Calculated properties

crystal & symmetry & system & theory & ħω of He (softer of two modes perpendicular to the path, fixed host) [meV] & ħω of He (stiffer of two modes perpendicular to the path, fixed host) [meV] \\
\hline
Ti & P63/mmc, No. 194 & interstitial He (He_i) diffusion, He adjacent to 3 Ti at the highest saddle for diffusion parallel to the (001) plane & r2SCAN & 49 & 51 \\